When monolayer BiOCl stacked on monolayer HfNI is calculated with r2SCAN+rVV10 with HSE06 band edges (remark: this method failed a lab check: barrier for holes), the valence band step from BiOCl to HfNI is 2.99 eV. We ran r2SCAN+rVV10 with HSE06 band edges on monolayer Sb2Te3 stacked on monolayer In2Se3-tet (remark: this method failed a lab check: barrier for holes) and found that its valence band step from Sb2Te3 to In2Se3-tet is -0.187 eV.